{"compound": "Pt4Fe", "space_group": "I4/m, tetragonal", "method": "HSE", "aggregate shear-wave velocity V_S [km/s]": 1.849, "Debye temperature (elastic) [K]": 252.5}
{"compound": "Ca4PAsBr2", "space_group": "P2/m, monoclinic", "method": "GGA-PBEsol", "aggregate shear-wave velocity V_S [km/s]": 2.600, "Debye temperature (elastic) [K]": 287.2}
{"compound": "ordered KCl0.2I0.8", "space_group": "Immm, orthorhombic", "method": "GGA-PBEsol", "aggregate shear-wave velocity V_S [km/s]": 1.485, "Debye temperature (elastic) [K]": 143.5}
{"compound": "ordered Hf0.5Zr1.5O", "space_group": "C2/m, monoclinic", "method": "SevenNet-0 (machine-learned potential)", "remark": "doubtful: it relaxed to a cell whose proportions differ from the given one's by over 8%", "aggregate shear-wave velocity V_S [km/s]": 2.398, "Debye temperature (elastic) [K]": 316.4}
{"compound": "CdNaRbO2", "space_group": "C2/m, monoclinic", "method": "GGA-PBEsol", "aggregate shear-wave velocity V_S [km/s]": 2.065, "Debye temperature (elastic) [K]": 262.4}
{"compound": "Bi5SbWO12", "space_group": "P1, triclinic", "method": "MACE-MPA-0 (machine-learned potential)", "aggregate shear-wave velocity V_S [km/s]": 1.774, "Debye temperature (elastic) [K]": 235.8}
{"compound": "Mg5CaN4", "space_group": "C2, monoclinic", "method": "GGA-PBEsol", "aggregate shear-wave velocity V_S [km/s]": 4.764, "Debye temperature (elastic) [K]": 671.5}
{"compound": "trizinc divanadate (Zn3V2O8)", "space_group": "P-1, triclinic", "method": "GGA-PBEsol", "aggregate shear-wave velocity V_S [km/s]": 2.545, "Debye temperature (elastic) [K]": 367.7}
{"compound": "zirconium orthogermanate (ZrGeO4)", "space_group": "Cmmm, orthorhombic", "method": "N12", "aggregate shear-wave velocity V_S [km/s]": 4.402, "Debye temperature (elastic) [K]": 658.1}
{"compound": "GaAl4Sb5", "space_group": "I-4", "method": "GGA-PBEsol", "aggregate shear-wave velocity V_S [km/s]": 2.558, "Debye temperature (elastic) [K]": 275.6}
{"compound": "La2C2N4IBr", "space_group": "Pm", "method": "PET-OMat-S (machine-learned potential)", "aggregate shear-wave velocity V_S [km/s]": 2.543, "Debye temperature (elastic) [K]": 321.7}
{"compound": "LaY3", "space_group": "Pm-3m", "method": "PET-OMAD-S (machine-learned potential)", "aggregate shear-wave velocity V_S [km/s]": 1.663, "Debye temperature (elastic) [K]": 174.5}
{"compound": "NiPtIrTi", "space_group": "Pmmm, orthorhombic", "method": "HSE", "aggregate shear-wave velocity V_S [km/s]": 2.997, "Debye temperature (elastic) [K]": 417.7}
{"compound": "Ag2Pt3Pd3", "space_group": "P2/m, monoclinic", "method": "EAM (force field)", "aggregate shear-wave velocity V_S [km/s]": 1.855, "Debye temperature (elastic) [K]": 251.9}
{"compound": "InNi2Zn", "space_group": "P4/mmm, tetragonal", "method": "HSE", "aggregate shear-wave velocity V_S [km/s]": 1.972, "Debye temperature (elastic) [K]": 277.9}
{"compound": "Ga2ScY", "space_group": "Amm2, orthorhombic", "method": "GGA-PBEsol", "aggregate shear-wave velocity V_S [km/s]": 2.900, "Debye temperature (elastic) [K]": 345.8}
{"compound": "AlInSc2N4", "space_group": "Cmmm, orthorhombic", "method": "r²SCAN", "aggregate shear-wave velocity V_S [km/s]": 5.243, "Debye temperature (elastic) [K]": 776.3}
{"compound": "Ga2InPAs2", "space_group": "Cm, monoclinic", "method": "GGA-PBEsol", "aggregate shear-wave velocity V_S [km/s]": 2.749, "Debye temperature (elastic) [K]": 317.7, "hole effective mass (harmonic mean over directions) [m_e]": 0.068}
{"compound": "Mo3TiSi2", "space_group": "Fmm2, orthorhombic", "method": "PET-MAD-S 1.6 (machine-learned potential)", "aggregate shear-wave velocity V_S [km/s]": 3.950, "Debye temperature (elastic) [K]": 534.5}
{"compound": "SnZn2Mg2GeO8", "space_group": "C2/m, monoclinic", "method": "rigid-ion Morse (force field)", "aggregate shear-wave velocity V_S [km/s]": 3.674, "Debye temperature (elastic) [K]": 550.6}
{"compound": "Zn2HgCdTe2Se2", "space_group": "Cm, monoclinic", "method": "GGA-PBEsol", "aggregate shear-wave velocity V_S [km/s]": 1.709, "Debye temperature (elastic) [K]": 187.8}
{"compound": "Sn2SiGe3", "space_group": "Cm, monoclinic", "method": "HSE", "aggregate shear-wave velocity V_S [km/s]": 2.945, "Debye temperature (elastic) [K]": 326.9}
{"compound": "Cu3YLa2O6", "space_group": "C2/m, monoclinic", "method": "GGA-PBEsol", "aggregate shear-wave velocity V_S [km/s]": 2.327, "Debye temperature (elastic) [K]": 305.6}
{"compound": "InBPAs", "space_group": "Pmm2", "method": "LDA", "aggregate shear-wave velocity V_S [km/s]": 2.875, "Debye temperature (elastic) [K]": 363.7}